Simulation summary

| formula | symmetry | system | method | result | expt. |
|---|---|---|---|---|---|
| LaSc2BiO6 | R3 | - | GGA-PBEsol | a 5.714 Å; length of lattice vector c 14.13 Å; theoretical density 6.654 g/cm³; mean nearest-neighbour distance 2.121 Å | - |
| Ta-Nb-Mo-Al compound TaNbMo2Al12 | Pmmm | -3.6% strain applied along the [100] axis | r²SCAN | a 3.655 Å; cell parameter along the b axis 7.816 Å; length of lattice vector c 8.449 Å; theoretical density 5.432 g/cm³; mean nearest-neighbour distance 2.663 Å; distance from molybdenum to the closest atom in its first coordination shell 2.598 Å | - |
| SnRb2ClI5 | I4mm | under 2 GPa | GGA-PBE | a 8.016 Å; length of lattice vector c 10.76 Å; theoretical density 4.610 g/cm³; mean nearest-neighbour distance 3.010 Å | - |
| PbSi3C2Ge2 | P3m1 | - | r²SCAN+rVV10 | a 3.179 Å; length of lattice vector c 15.02 Å; theoretical density 5.823 g/cm³; mean nearest-neighbour distance 2.146 Å | - |
| NaCl-type silver(I) chloride | - | - | GGA-PBEsol | a 5.445 Å; theoretical density 5.898 g/cm³; mean nearest-neighbour distance 2.722 Å; distance from chlorine to the closest atom in its first coordination shell 2.722 Å; longest Cl–neighbour distance in the first coordination sphere 2.722 Å | a = 5.54 Å (sodium chloride structure, 298 K), density 5.6 g/cm³ (cerargyrite) |
| Ni-Cu-Sn compound Ni3Cu3Sn2 | Pmm2 | +2% (100) biaxial strain | r²SCAN | a 4.189 Å; cell parameter along the b axis 5.484 Å; length of lattice vector c 4.701 Å; theoretical density 9.290 g/cm³; mean nearest-neighbour distance 2.582 Å; distance from nickel to the closest atom in its first coordination shell 2.573 Å | - |
| TiMg2GeO6 | R3 | -3% (0001) biaxial strain | DFT-LDA | a 4.824 Å; length of lattice vector c 13.91 Å; theoretical density 4.710 g/cm³; mean nearest-neighbour distance 1.863 Å; distance from magnesium to the closest atom in its first coordination shell 1.976 Å; longest Mg–neighbour distance in the first coordination sphere 2.117 Å | - |
| NbFeCaPbO6 | F-43m | - | GGA-PBE | a 7.996 Å; theoretical density 6.391 g/cm³; mean nearest-neighbour distance 2.154 Å | - |
| SnCsCl2Br perovskite | P4/mmm | +1% (001) biaxial strain | r²SCAN | a 5.625 Å; length of lattice vector c 5.842 Å; theoretical density 3.616 g/cm³; mean nearest-neighbour distance 3.067 Å; distance from bromine to the closest atom in its first coordination shell 2.921 Å; longest Br–neighbour distance in the first coordination sphere 2.921 Å | - |
| scandium gallium magnesium oxide ScGaMgO4 | R3m | - | GGA-PBE | a 3.333 Å; length of lattice vector c 25.33 Å; theoretical density 4.149 g/cm³; mean nearest-neighbour distance 1.991 Å; distance from oxygen to the closest atom in its first coordination shell 1.925 Å; longest O–neighbour distance in the first coordination sphere 2.181 Å | - |
| Tl2TeCl6 | Fm-3m | - | DFT-LDA | a 9.708 Å; theoretical density 5.437 g/cm³; mean nearest-neighbour distance 2.712 Å | a = 10.11 Å (K2PtCl6 type) |
| lead ruthenium phosphide PbRuP2 | R3m | under 4 GPa | GGA-PBEsol | a 3.828 Å; length of lattice vector c 19.87 Å; theoretical density 7.315 g/cm³; mean nearest-neighbour distance 2.318 Å; distance from phosphorus to the closest atom in its first coordination shell 2.212 Å; longest P–neighbour distance in the first coordination sphere 2.243 Å | - |